DFT results

Q: What does PET-OMAD-S (machine-learned potential) give for Pd4Se (001) in P-421c (5.6 Å thick layer)?
A: The surface energy is 1.17 J/m2.

Q: What does MEAM (force field) give for Fe2Mn (001) in Fmmm (17.8 Å thick layer)?
A: The surface energy is 2.31 J/m2.

Task: estimate the DFT (PBEsol) result for the (100) surface of SnSi2CGe2 in Imm2 (5.8 Å film) (remark: doubtful: it includes the strain energy of another functional's geometry).
Answer: surface energy 1.15 J/m2

Q: What does revTPSS give for MgKAs (11-20) in P63mc (4.5 Å thick layer) (remark: doubtful: it includes the strain energy of another functional's geometry)?
A: The surface energy is 0.39 J/m2.